First-principles data

## Ag6P2Te7S [Pm]
r2SCAN meta-GGA results
excess enthalpy over a mechanical mixture of Pmn21 Ag3PS4 and Pmn21 Ag3PTe4: 9.185 meV/atom

## Ag3PTe2S2 [Pc]
DFT-LDA results
remark: doubtful: it includes the strain energy of another functional's geometry
excess enthalpy over a mechanical mixture of Pmn21 Ag3PS4 and Pmn21 Ag3PTe4: 27.81 meV/atom